{"compound": "1T-MoTe2", "space_group": "P-3m1", "method": "SevenNet-l3i5 (machine-learned potential)", "remark": "doubtful: it includes the strain energy of another functional's geometry", "energy relative to the P21/m structure [meV/atom]": 50.89}
{"compound": "BaSb2", "space_group": "Pa-3", "method": "PET-OMat-S (machine-learned potential)", "energy relative to the P21/m structure [meV/atom]": 471.9}
{"compound": "ordered W0.5Mo0.5", "space_group": "Cmmm", "method": "PET-OMat-S (machine-learned potential)", "energy relative to the P21/m structure [meV/atom]": 0.91}